First-principles data

SiBrCH3 adsorbed on Mo(110); rev-vdW-DF2 (remark: some starts fell apart, so it may be short-lived); d_min(C–Mo), adsorbate C to surface Mo 2.70 Å; d_min(H–Mo), adsorbate H to surface Mo 2.17 Å; d_min(Si–Mo), adsorbate Si to surface Mo 2.47 Å; longest intra-adsorbate C-H bond length 1.14 Å; C-Si bond length of the adsorbed species 1.92 Å; Si-Br bond length of the adsorbed species 2.30 Å